Relaxed structures from a DFT study of W substituting for Co at the coincidence interface of Si-terminated CoSi2(111) with β-Si3N4(0001)

They can include metastable forms and reference structures, such as a clean host or a free molecule. Learned potentials proposed many of the starting structures, and made any amorphous part.

A periodic cell (Co19N32Si64W), relaxed in r2SCAN with the first 26 atoms held:
116
Lattice="7.5171 0 0 -3.7586 6.51 0 3.7586 -2.17 27.2728" pbc="T T T"
Si 3.755 2.171 0.519
Si 0.167 2.176 0.615
Si -1.964 5.275 0.615
Si 1.785 5.571 0.615
Si 9.728 -1.459 23.218
Si 5.142 -1.187 23.218
Si 7.67 2.648 23.218
N -0.004 4.341 23.22
N 2.367 0.247 23.263
N 6.115 1.931 23.263
N 2.783 4.335 23.263
N 8.937 -1.884 24.659
N 5.17 -0.29 24.659
N 8.434 2.176 24.659
Si 2.268 1.125 24.775
Si 5.404 1.406 24.775
N 3.755 2.171 24.774
Si 3.593 3.982 24.775
Si 9.295 -1.256 26.278
Si 5.535 -0.913 26.278
Si 7.711 2.172 26.278
Si 3.755 2.171 26.638
Co 7.246 -2.151 27.038
Co 9.51 0.845 27.038
Co 5.784 1.308 27.038
Co -0.004 4.341 27.212
Si 3.702 -0.033 2.098
Si 1.919 3.243 2.102
Si 5.65 3.156 2.091
Si 7.514 -0.055 2.189
Co 0.052 2.123 2.857
Co 3.756 2.119 2.852
Co -1.9 5.326 2.861
Co 1.844 5.408 2.86
Si 1.897 1.004 3.633
Si 5.65 1.056 3.611
Si -0.003 4.281 3.626
Si 3.729 4.281 3.632
Si 3.755 2.074 5.149
Si 0.011 2.07 5.155
Si -1.881 5.32 5.153
Si 1.876 5.322 5.156
Co 1.887 0.975 5.92
Co 5.631 0.982 5.888
Co -0.006 4.235 5.92
Co 3.762 4.234 5.918
Si 3.751 -0.112 6.683
Si 7.521 -0.106 6.67
Si 1.88 3.145 6.671
Si 5.637 3.146 6.678
Si 5.641 0.938 8.109
Si 1.887 0.952 8.192
Si -0.041 4.217 8.189
Si 3.8 4.209 8.183
Co 3.752 -0.141 9.022
Co 7.532 -0.125 8.976
Co 5.657 3.053 9.011
Co 1.877 3.151 8.979
Si 1.906 5.224 9.582
Si 0.108 2.057 9.675
Si 3.677 2.072 9.685
Si -1.912 5.258 9.746
W 5.687 0.857 10.758
Si 3.482 -0.124 11.31
Si 1.885 3.198 11.268
Si 5.613 3.192 11.313
Si 7.682 -0.193 11.425
Co 3.669 2.087 11.998
Co 0.154 2.043 12.17
Co 5.515 5.153 12.218
Si 0.04 4.241 12.472
Si 3.669 4.09 12.941
Si 1.981 0.966 12.965
Si 5.302 1.08 13.217
N 0.08 4.434 14.324
Si 0.151 2.567 14.421
Si -1.629 5.136 14.431
Si 5.206 -0.906 14.52
N 2.829 4.548 14.452
N 2.28 0.315 14.586
N 6.076 1.975 14.575
N 0.954 2.251 15.941
N 3.714 2.268 15.939
Si 3.56 3.971 15.924
N 5.166 4.596 15.93
Si 2.345 1.248 15.991
Si 5.278 1.581 16.035
N 5.117 -0.132 16.057
N 2.332 0.279 17.423
Si 0.179 2.706 17.415
N -0.008 4.405 17.394
N 2.77 4.428 17.404
Si 5.935 5.077 17.399
Si 5.126 -1.093 17.457
N 6.126 2.016 17.464
N 5.151 -0.17 18.908
Si 2.37 1.185 18.889
Si 5.322 1.541 18.912
N 0.984 2.203 18.866
N 3.745 2.209 18.878
Si 3.549 3.913 18.866
N 5.117 4.615 18.856
Si 9.692 -1.464 20.317
Si 5.128 -1.122 20.339
N 2.352 0.246 20.337
Si 7.711 2.67 20.33
N -0.008 4.37 20.316
N 2.76 4.376 20.336
N 6.139 1.973 20.362
N 5.156 -0.212 21.794
Si 2.374 1.169 21.806
Si 5.317 1.496 21.81
N 0.98 2.168 21.779
N 3.752 2.182 21.809
Si 3.566 3.883 21.796
N 5.125 4.599 21.775

A periodic cell (Co19N32Si64W), relaxed in r2SCAN with the first 26 atoms held:
116
Lattice="7.5171 0 0 -3.7586 6.51 0 3.7586 -2.17 27.2728" pbc="T T T"
Si 3.755 2.171 0.519
Si 0.167 2.176 0.615
Si -1.964 5.275 0.615
Si 1.785 5.571 0.615
Si 9.728 -1.459 23.218
Si 5.142 -1.187 23.218
Si 7.67 2.648 23.218
N -0.004 4.341 23.22
N 2.367 0.247 23.263
N 6.115 1.931 23.263
N 2.783 4.335 23.263
N 8.937 -1.884 24.659
N 5.17 -0.29 24.659
N 8.434 2.176 24.659
Si 2.268 1.125 24.775
Si 5.404 1.406 24.775
N 3.755 2.171 24.774
Si 3.593 3.982 24.775
Si 9.295 -1.256 26.278
Si 5.535 -0.913 26.278
Si 7.711 2.172 26.278
Si 3.755 2.171 26.638
Co 7.246 -2.151 27.038
Co 9.51 0.845 27.038
Co 5.784 1.308 27.038
Co -0.004 4.341 27.212
Si 3.696 -0.03 2.1
Si 5.639 3.17 2.098
Si 1.915 3.252 2.1
Si 7.508 -0.048 2.193
Co 0.041 2.139 2.85
Co 3.75 2.127 2.855
Co -1.903 5.332 2.876
Co 1.837 5.409 2.869
Si 1.885 1.018 3.63
Si 5.644 1.065 3.616
Si -0.009 4.285 3.656
Si 3.725 4.29 3.653
Si -0.011 2.093 5.14
Si 3.75 2.102 5.149
Si -1.888 5.336 5.167
Si 1.873 5.333 5.165
Co 1.855 1.024 5.912
Co 5.634 1.007 5.89
Co -0.009 4.227 5.982
Co 3.758 4.251 5.958
Si 3.745 -0.078 6.567
Si 7.501 -0.09 6.683
Si 5.624 3.142 6.724
Si 1.886 3.172 6.736
Si 5.621 0.899 8.127
Si 1.803 0.973 8.163
Si 3.784 4.267 8.222
Si -0.002 4.08 8.254
Co 3.647 -0.27 8.814
Co 7.489 -0.076 9.045
Co 5.631 3.015 9.113
Co 1.962 3.192 9.136
Si 3.726 1.863 9.359
Si -1.979 5.246 9.745
Si 1.818 5.468 9.723
Si 0.124 2.034 9.82
Si 3.463 -0.089 11.097
Si 6.035 3.13 11.318
Si 1.855 3.72 11.339
Si 7.53 0.071 11.425
W 3.783 2.29 11.664
Co 5.42 -0.627 12.157
Co 0.433 2.233 12.199
Co 5.445 5.151 12.152
Si -0.001 4.454 12.639
Si 2.105 0.885 12.938
Si 3.457 4.535 12.936
Si 5.821 1.401 12.978
Si 5.207 -1 14.45
Si 0.238 2.594 14.45
Si 5.848 5.121 14.444
N 0.006 4.404 14.466
N 2.348 0.29 14.571
N 6.165 1.964 14.592
N 2.806 4.466 14.558
N 3.762 2.231 15.945
N 5.143 4.606 15.947
N 5.129 -0.156 15.966
Si 2.397 1.218 15.99
Si 5.318 1.546 15.999
N 1.017 2.228 15.964
Si 3.576 3.92 15.975
Si 5.131 -1.102 17.409
N 2.366 0.258 17.427
N 6.154 1.981 17.442
Si 0.205 2.683 17.415
N 0.003 4.383 17.386
N 2.768 4.404 17.423
Si 5.948 5.059 17.404
N 5.155 -0.181 18.873
Si 2.389 1.173 18.889
Si 5.336 1.529 18.893
N 0.998 2.185 18.872
N 3.759 2.203 18.878
Si 3.554 3.905 18.878
N 5.125 4.605 18.86
Si 9.7 -1.472 20.319
Si 5.13 -1.125 20.321
N 2.364 0.238 20.341
Si 7.718 2.659 20.327
N -0.002 4.361 20.311
N 2.764 4.375 20.34
N 6.146 1.96 20.352
N 5.157 -0.216 21.784
Si 2.379 1.167 21.805
Si 5.321 1.492 21.803
N 0.982 2.164 21.782
N 3.756 2.181 21.809
Si 3.568 3.881 21.798
N 5.129 4.595 21.776

A periodic cell (Co19N32Si64W), relaxed in r2SCAN with the first 26 atoms held:
116
Lattice="7.5171 0 0 -3.7586 6.51 0 3.7586 -2.17 27.2728" pbc="T T T"
Si 3.755 2.171 0.519
Si 0.167 2.176 0.615
Si -1.964 5.275 0.615
Si 1.785 5.571 0.615
Si 9.728 -1.459 23.218
Si 5.142 -1.187 23.218
Si 7.67 2.648 23.218
N -0.004 4.341 23.22
N 2.367 0.247 23.263
N 6.115 1.931 23.263
N 2.783 4.335 23.263
N 8.937 -1.884 24.659
N 5.17 -0.29 24.659
N 8.434 2.176 24.659
Si 2.268 1.125 24.775
Si 5.404 1.406 24.775
N 3.755 2.171 24.774
Si 3.593 3.982 24.775
Si 9.295 -1.256 26.278
Si 5.535 -0.913 26.278
Si 7.711 2.172 26.278
Si 3.755 2.171 26.638
Co 7.246 -2.151 27.038
Co 9.51 0.845 27.038
Co 5.784 1.308 27.038
Co -0.004 4.341 27.212
Si 3.7 0.016 2.099
Si 5.642 3.201 2.1
Si 1.915 3.288 2.102
Si 7.51 -0.002 2.193
Co 0.043 2.177 2.861
Co 3.755 2.169 2.864
Co -1.904 5.38 2.863
Co 1.844 5.462 2.863
Si 1.89 1.064 3.643
Si 5.645 1.109 3.643
Si -0.006 4.341 3.622
Si 3.728 4.338 3.644
Si -0.008 2.162 5.163
Si 3.752 2.167 5.167
Si -1.89 5.425 5.163
Si 1.876 5.423 5.165
Co 1.868 1.091 5.931
Co 5.626 1.074 5.93
Co -0.008 4.336 5.902
Co 3.761 4.337 5.932
Si 3.74 -0.006 6.68
Si 7.51 -0.001 6.71
Si 5.64 3.243 6.681
Si 1.875 3.265 6.681
Si 5.589 1.036 8.207
Si 1.854 1.14 8.208
Si -0.006 4.334 8.186
Si 3.812 4.323 8.21
Co 3.649 -0.04 8.988
Co 7.511 -0.002 9.029
Co 5.714 3.181 8.989
Co 1.894 3.358 8.988
Si 3.752 2.167 9.744
Si 0.126 2.145 9.778
Si -1.972 5.322 9.778
Si 1.831 5.546 9.777
Si 3.455 -0.066 11.206
Si 5.835 3.024 11.207
Si 1.97 3.541 11.205
Si 7.512 -0.003 11.353
Co 5.405 -0.654 12.186
Co 0.486 2.147 12.187
W 3.753 2.167 12.21
Co 5.371 5.009 12.187
Si -0.004 4.337 12.566
Si 1.898 0.63 12.953
Si 6.013 1.328 12.953
Si 3.35 4.542 12.952
Si 5.162 -1.049 14.446
Si 0.263 2.557 14.446
N -0.004 4.338 14.443
Si 5.837 4.997 14.446
N 2.278 0.182 14.594
N 6.211 1.883 14.593
N 2.772 4.441 14.593
N 3.754 2.169 15.882
N 5.088 -0.2 15.962
Si 2.386 1.151 15.981
Si 5.319 1.493 15.981
N 1.034 2.197 15.962
Si 3.556 3.863 15.981
N 5.139 4.51 15.963
Si 5.12 -1.142 17.407
N 2.352 0.211 17.428
N 6.15 1.934 17.427
Si 0.203 2.642 17.406
N -0.004 4.339 17.384
N 2.76 4.363 17.428
Si 5.939 5.009 17.407
N 5.15 -0.214 18.868
Si 2.382 1.14 18.883
Si 5.332 1.496 18.883
N 0.992 2.152 18.867
N 3.754 2.17 18.859
Si 3.549 3.873 18.884
N 5.121 4.57 18.868
Si 9.698 -1.493 20.322
Si 5.128 -1.145 20.322
N 2.362 0.218 20.342
N 6.141 1.94 20.342
Si 7.713 2.638 20.322
N -0.004 4.34 20.309
N 2.76 4.352 20.342
N 5.158 -0.226 21.779
Si 2.376 1.158 21.802
Si 5.321 1.483 21.802
N 0.978 2.153 21.779
N 3.755 2.171 21.804
Si 3.567 3.871 21.802
N 5.128 4.584 21.78

A slab (Co19N32Si64W), relaxed in r2SCAN with the first 26 atoms held:
116
Lattice="7.5171 0 0 -3.7586 6.51 0 0 0 38.84" pbc="T T F"
Si 0.153 2.648 15.513
N -0.004 4.341 15.516
Si -1.548 5.051 15.513
Si 1.383 5.323 15.513
N 2.367 0.247 15.559
N 6.115 1.93 15.559
N 2.783 4.335 15.559
N 0.917 2.176 16.954
N -2.339 4.626 16.954
N 1.41 6.22 16.954
Si 2.268 1.125 17.071
Si 5.404 1.406 17.071
N 3.755 2.171 17.07
Si 3.593 3.981 17.071
Si 0.194 2.171 18.574
Si -1.982 5.254 18.574
Si 1.775 5.597 18.574
Si 3.755 2.171 18.934
Co 1.993 0.845 19.334
Co 5.784 1.308 19.334
Co 3.487 4.359 19.334
Co -0.004 4.341 19.508
Si 7.513 0.001 20.088
Si 3.926 0.006 20.184
Si 1.795 3.105 20.184
Si 5.544 3.401 20.184
N -0.004 4.341 6.496
N 2.316 0.265 6.724
N 6.124 1.878 6.724
N 2.824 4.369 6.724
Si -0.029 2.67 6.978
Si -1.438 5.198 6.978
Si 1.456 5.154 6.978
Si 2.369 1.163 8.144
Si 5.32 1.474 8.144
Si 3.575 3.875 8.144
N 3.755 2.171 8.186
N 1.012 2.252 8.244
N -2.321 4.505 8.244
N 1.297 6.265 8.244
N 2.314 0.241 9.672
N 6.146 1.888 9.672
Si 0.178 2.627 9.723
N -0.004 4.341 9.678
N 2.804 4.383 9.672
Si -1.579 5.04 9.723
Si 1.389 5.355 9.723
Si 2.382 1.146 11.143
Si 5.329 1.494 11.143
N 3.755 2.171 11.148
Si 3.554 3.872 11.143
N 0.991 2.162 11.164
N -2.388 4.568 11.164
N 1.386 6.292 11.164
N 2.36 0.224 12.618
N 6.138 1.936 12.618
Si 0.192 2.638 12.618
N -0.004 4.341 12.608
N 2.766 4.352 12.618
Si -1.576 5.023 12.618
Si 1.374 5.362 12.618
Si 2.376 1.156 14.087
Si 5.322 1.484 14.087
N 0.976 2.151 14.074
N 3.755 2.171 14.098
Si 3.565 3.872 14.087
N -2.389 4.587 14.074
N 1.402 6.284 14.074
Si 1.885 1.031 21.673
Si 5.675 1.134 21.672
Si 3.696 4.362 21.672
Si -0.007 4.346 21.769
Co 3.809 0.013 22.445
Co 7.51 0.004 22.444
Co 1.851 3.204 22.442
Co 5.596 3.307 22.445
Si -0.043 2.172 23.227
Si 3.753 2.174 23.218
Si 1.893 5.398 23.228
Si -1.87 5.461 23.229
Si 3.769 0.006 24.754
Si 7.509 0.007 24.753
Si 1.859 3.246 24.751
Si 5.621 3.282 24.754
Co -0.035 2.177 25.518
Co 3.749 2.179 25.517
Co 1.884 5.41 25.518
Co -1.876 5.457 25.52
Si 1.858 1.111 26.288
Si 5.621 1.073 26.288
Si -0.009 4.348 26.3
Si 3.771 4.349 26.289
Si -0.066 2.162 27.807
Si 3.75 2.181 27.815
Si 1.914 5.396 27.806
Si -1.876 5.494 27.807
Co 5.574 1.02 28.602
Co 1.834 1.18 28.603
Co -0.011 4.349 28.615
Co 3.842 4.339 28.603
Si 7.508 0.009 29.443
Si -1.824 3.171 29.377
Si 1.915 3.367 29.373
Si -0.12 6.508 29.373
Si 5.419 0.892 30.855
Si 1.797 1.382 30.856
Si 4.033 4.276 30.855
Si -0.01 4.353 30.919
Co 3.354 0.001 31.693
Co -1.678 2.93 31.696
Co 2.057 3.616 31.693
W 7.507 0.013 31.998
Si 3.749 2.181 32.309
Si 0.364 2.429 32.556
Si -1.859 4.994 32.553
Si 1.472 5.635 32.552

A slab (Co19N32Si64W), relaxed in r2SCAN with the first 26 atoms held:
116
Lattice="7.5171 0 0 -3.7586 6.51 0 0 0 38.84" pbc="T T F"
Si 0.153 2.648 15.513
N -0.004 4.341 15.516
Si -1.548 5.051 15.513
Si 1.383 5.323 15.513
N 2.367 0.247 15.559
N 6.115 1.93 15.559
N 2.783 4.335 15.559
N 0.917 2.176 16.954
N -2.339 4.626 16.954
N 1.41 6.22 16.954
Si 2.268 1.125 17.071
Si 5.404 1.406 17.071
N 3.755 2.171 17.07
Si 3.593 3.981 17.071
Si 0.194 2.171 18.574
Si -1.982 5.254 18.574
Si 1.775 5.597 18.574
Si 3.755 2.171 18.934
Co 1.993 0.845 19.334
Co 5.784 1.308 19.334
Co 3.487 4.359 19.334
Co -0.004 4.341 19.508
Si 7.513 0.001 20.088
Si 3.926 0.006 20.184
Si 1.795 3.105 20.184
Si 5.544 3.401 20.184
N -0.004 4.34 6.496
N 2.315 0.264 6.723
N 6.125 1.877 6.724
N 2.824 4.37 6.724
Si -0.029 2.67 6.977
Si -1.438 5.198 6.977
Si 1.455 5.154 6.977
Si 2.369 1.163 8.143
Si 5.32 1.474 8.143
Si 3.575 3.875 8.143
N 3.755 2.171 8.185
N 1.012 2.252 8.243
N -2.321 4.505 8.243
N 1.297 6.265 8.243
N 2.315 0.241 9.672
N 6.145 1.888 9.672
Si 0.178 2.627 9.723
N -0.004 4.341 9.678
N 2.804 4.382 9.672
Si -1.579 5.04 9.723
Si 1.389 5.355 9.723
Si 2.382 1.146 11.143
Si 5.329 1.494 11.143
N 3.755 2.171 11.148
Si 3.554 3.872 11.143
N 0.991 2.161 11.164
N -2.389 4.569 11.164
N 1.386 6.292 11.164
N 2.36 0.224 12.618
N 6.138 1.936 12.618
Si 0.191 2.637 12.617
N -0.004 4.341 12.608
N 2.766 4.352 12.618
Si -1.577 5.023 12.617
Si 1.374 5.361 12.617
Si 2.376 1.156 14.087
Si 5.322 1.484 14.086
N 0.975 2.151 14.074
N 3.755 2.171 14.099
Si 3.565 3.872 14.087
N -2.39 4.587 14.074
N 1.403 6.284 14.074
Si 1.888 1.032 21.674
Si 5.676 1.132 21.671
Si 3.699 4.363 21.672
Si -0.003 4.351 21.768
Co 7.511 0.003 22.444
Co 1.857 3.209 22.442
Co 5.6 3.306 22.441
Co 3.811 0.017 22.452
Si -0.037 2.172 23.217
Si 3.757 2.179 23.22
Si 1.893 5.401 23.238
Si -1.868 5.459 23.226
Si -1.889 3.278 24.749
Si 3.769 0.012 24.763
Si 7.506 0.001 24.753
Si 1.867 3.256 24.753
Co -0.024 2.177 25.497
Co 3.761 2.197 25.523
Co -1.881 5.437 25.513
Co 1.881 5.415 25.539
Si 1.866 1.1 26.23
Si 5.635 1.086 26.291
Si -0.011 4.339 26.306
Si 3.767 4.362 26.34
Si -0.026 2.159 27.799
Si 3.79 2.229 27.82
Si -1.882 5.447 27.813
Si 1.884 5.413 27.838
Co 1.911 1.136 28.493
Co 5.616 1.067 28.597
Co -0.027 4.312 28.62
Co 3.791 4.386 28.7
Si -0.028 6.487 29.329
Si 0.024 0.067 29.437
Si 5.633 3.216 29.448
Si 1.889 3.303 29.367
Si 1.969 1.187 30.683
Si 5.49 0.978 30.86
Si -0.044 4.304 30.907
Si 3.787 4.354 31.023
Co 1.848 3.227 31.709
Co -0.188 6.465 31.661
Co 5.707 3.054 31.797
W 0.12 0.348 32.009
Si 3.734 2.134 32.336
Si 1.784 5.43 32.37
Si -1.866 5.155 32.544
Si 0.059 2.676 32.937
